GGA-PBEsol run on MoRu in R-3m finished: volume = 14.3 Å³ per atom
Stillinger-Weber (force field) run on trigonal Cd2HgTe3 in #156 finished: bulk modulus = 43 GPa